Computed values

## Nb3S3Te2Se, nanosheet
GGA-PBEsol results
remark: doubtful: the cell and its end members may not have kept one structure
mixing energy relative to isostructural NbSSe and NbSTe sheets: -4.433 meV/atom

## Nb4S4TeSe3, nanosheet
PET-MAD-S 1.6 (machine-learned potential) results
mixing energy relative to isostructural NbSSe and NbSTe sheets: 1.877 meV/atom